Calculated properties

formula, space group, system, functional, remark, result
bixbyite Y2O3, -, "oxygen divacancy, charge +1, spin 1/2, about C2 symmetry, nucleus: Y with 4 O at 2.23 to 2.24 Å, with the most spin", HSE06, -, spin density integrated over the atom's Voronoi cell 0.180 electrons; N_s↑ − N_s↓ in the atom's PAW sphere -0.003 electrons; site-projected net spin of p character (PAW sphere) 0.038 electrons; d-orbital spin population in the atom's PAW sphere 0.062 electrons; f-orbital spin population in the atom's PAW sphere 0.002 electrons
3C-SiC (F-43m) with In on 3.7% of the C sites (1.8×10²¹ cm⁻³), -, "periodic array of neutral dopants, at the undoped r2SCAN lattice, no spin-orbit coupling", r2SCAN, not checked against measurements, calculated mean energy of the majority-spin In p level in the gap (above the valence band edge) 1.66 eV; calculated bottom of the majority-spin In p level in the gap (above the valence band edge) 0.79 eV; calculated top of the majority-spin In p level in the gap (above the valence band edge) 2.28 eV; majority-spin In p gap-state occupancy 89 %; share on In of the majority-spin In p level in the gap 31 %
substitutional Mn on Rh sites at the RhAl(110)/O-terminated α-quartz SiO2(0001) coincidence interface, -, "one solute atom per 1.25 nm², matched at 10:6 surface cells, rotated by 0°, SiO2 strained by 0.9% and -1.1%", RPBE, "the same calculation in r2SCAN missed its lab check; an idealized interface, with no sites tried inside the SiO2; the partner has distorted; the conductor would break within itself first; the fracture surfaces are metastable; the bare oxygen-rich face may have a lower form", "ΔW_sep per solute atom (Rice-Wang), solute on the RhAl fracture surface, negative for embrittlement 0.59 eV"
monoclinic Ga2O3, -, "O-site C, charge +3, spin 1/2, on the O site with 3 Ga at a mean 1.91 Å, about C1 symmetry, nucleus: Ga with 3 O at 1.81 to 1.86 Å and 1 C at 2.01 Å, 2.01 Å from the atom with the most spin", r²SCAN on HSE06 geometries, this charge is never the stable one, nuclear quadrupole coupling constant (NQCC) of gallium-69 -34.4 MHz; spin density integrated over the atom's Voronoi cell 0.013 electrons
SiCl3CH3/Ni(111), -, -, rev-vdW-DF2, -, C–H bond length in the adsorbate 1.10 angstrom; C–Si bond length in the adsorbate 1.84 angstrom; maximum Si-Cl bond length within the adsorbate 2.07 angstrom
one Sn atom adsorbed on clean p(2×2)-reconstructed Si(100) with asymmetric dimers, -, unreacted with the surface, rev-vdW-DF2, the same calculation in r2SCAN+rVV10 missed its lab check; may include a change of the surface itself; the program warned about an electronic state, "−E_ads, relative to the free atom (positive for stable adsorption) 3.18 eV"
gas-phase abstraction Cu(iPr-amd) + Cl → Cu(CH3CH(CH3)NC(CH3)NC(CH3)CH3) + HCl, -, "iPr-amd: N,N'-diisopropylacetamidinate", ωB97M-V//ωB97X-D3(BJ), this method missed its lab check on activation energies; the saddle lies below the separated products, doublet TS enthalpy relative to isolated reactants (T = 298 K) -129.7 kJ mol⁻¹
cubic intermetallic AuAl2, Fm-3m, "anti-site disordering, long-range order parameter 0.74, where 1 is ordered and 0 random", PBEsol, -, closest Au···Au contact 2.73 angstrom; d_min(Au–Al) 2.46 angstrom; closest Al···Al contact 2.60 angstrom